{"compound": "MnTiSi", "space_group": "No. 189", "system": "spin-restricted", "method": "r²SCAN", "density [g/cm³]": 5.65, "cohesive energy [eV/atom]": 4.79, "states at Fermi level [per eV per atom]": 0.356}
{"compound": "RbN3", "space_group": "No. 166", "experimental value": "RbN3 (I4/mcm): density 2.788 g/cm³ (293 K)", "method": "r²SCAN", "density [g/cm³]": 2.24, "cohesive energy [eV/atom]": 3.93}
{"compound": "WTa3C3", "space_group": "No. 160", "method": "r²SCAN", "density [g/cm³]": 15.07, "energy above competing phases [meV/atom]": 39, "cohesive energy [eV/atom]": 8.36, "states at Fermi level [per eV per atom]": 0.27}
{"compound": "K3VO8", "space_group": "No. 121", "method": "r²SCAN", "density [g/cm³]": 2.89, "energy above competing phases [meV/atom]": 159, "cohesive energy [eV/atom]": 3.93}
{"compound": "AcNaSe2", "space_group": "No. 186", "method": "r2SCAN+rVV10", "density [g/cm³]": 5.54, "energy above competing phases [meV/atom]": 42, "cohesive energy [eV/atom]": 4.55}
{"compound": "ordered Zr0.25Ti0.75Ni3", "space_group": "No. 166", "method": "r²SCAN", "density [g/cm³]": 8.30, "energy above competing phases [meV/atom]": 14, "cohesive energy [eV/atom]": 5.17, "states at Fermi level [per eV per atom]": 0.25}
{"compound": "GaS", "space_group": "No. 58", "experimental value": "GaS (hexagonal (lamellar), P63/mmc): density 3.86 g/cm³", "method": "r²SCAN", "density [g/cm³]": 3.70, "energy above competing phases [meV/atom]": 66, "cohesive energy [eV/atom]": 3.61}
{"compound": "thortveitite-type In2Ge2O7", "method": "GGA-PBE", "density [g/cm³]": 5.45, "energy above competing phases [meV/atom]": -15, "cohesive energy [eV/atom]": 4.68}